DFT results

Q: What does r²SCAN give for Mg2SiO4 (space group P-3m1)?
A: The hole effective mass (harmonic mean over directions) is 3.386 mₑ.

Q: What does LDA give for WPtS4 (space group P2/m)?
A: The mean density of states in a window of roughly ±0.2 eV centred on E_F is 0.471 states/eV per atom.

Task: estimate the GGA-PBEsol result for ordered TiSi0.5Ge0.5N2O (space group P1) (-1% biaxial strain in the (001) plane).
Answer: longest Si–neighbour distance in the first coordination sphere 1.746 Å and (001) out-of-plane strain 0.917 %

Task: estimate the GGA-PBE result for GeSi2O6 (space group C222) (+2% uniaxial strain along [010]).
Answer: volume per atom 15.0 Å3/atom